DFT results

monoclinic HfO2 (P21/c), Ba on Hf's site next to interstitial F, charge 0, spin 1/2, about C1 symmetry, nucleus: Hf with 7 O at 2.05 to 2.19 Å, 2.08 Å from the atom with the most spin
functional: PBEsol on HSE06 geometries
remark: a lower, rearranged state exists; the isotropic part lacks core polarization
isotropic component of the ¹⁷⁷Hf hyperfine tensor: -18.8 MHz
axial part (A∥ − A$_{iso}$)/2 of the ¹⁷⁷Hf hyperfine tensor: 0.31 MHz